Calculated properties

We ran r2SCAN meta-GGA on YPt7Bi2P2 [I4/mmm] and found that its Drude plasma energy ħΩ_p is 3.98 eV, its vF,rms is 6.50 ×10⁵ m/s, its resistivity–mean free path product (ρλ) is 21.6 ×10⁻¹⁶ Ω m², its ωp,min is 3.45 eV, its largest principal plasma frequency is 4.21 eV and its electrical resistivity times electron mean free path (ρ·λ) for transport along the best axis is 19.6 ×10⁻¹⁶ Ω m².
We ran r2SCAN meta-GGA on VMoRu2 [P4/mmm] and found that its Drude plasma energy ħΩ_p is 5.02 eV, its vF,rms is 5.05 ×10⁵ m/s, its resistivity–mean free path product (ρλ) is 11.3 ×10⁻¹⁶ Ω m², its ωp,min is 3.57 eV, its largest principal plasma frequency is 5.61 eV and its electrical resistivity times electron mean free path (ρ·λ) for transport along the best axis is 9.24 ×10⁻¹⁶ Ω m².